{"compound": "Mg4In2N(110) surface", "space_group": "No. 141", "system": "t_film = 6.2 Å", "method": "r2SCAN+rVV10", "surface energy [J/m²]": 1.2}
{"compound": "Pd5Cu4", "space_group": "I4/mmm", "system": "(110) surface, 22.7 Å film", "method": "HSE06 hybrid DFT", "remark": "doubtful: it includes the strain energy of another functional's geometry", "surface energy [J/m²]": 1.4}